1. CaYAgCu intermetallic [F-43m, No. 216], neutral antisite silver on the calcium sublattice, supercell of 32 atoms: HSE12 DOS near E<sub>F</sub> (about ±0.4 eV) 0.580 states/eV per atom
2. WTiMo2Se8 [Imm2], neutral Se vacancy (site 3 of 4), 24-atom cell: r2SCAN DOS near E<sub>F</sub> (about ±0.4 eV) 0.345 states/eV per atom